First-principles data

Q: What does r²SCAN give for Bi1 S6 Sc2 Tl3 [No. 12]?
A: The avg. Bader charge (Tl) is 0.62 e, the avg. Bader charge (Bi) is 1.38 e, the avg. Bader charge (Sc) is 1.88 e and the avg. Bader charge (S) is -1.17 e.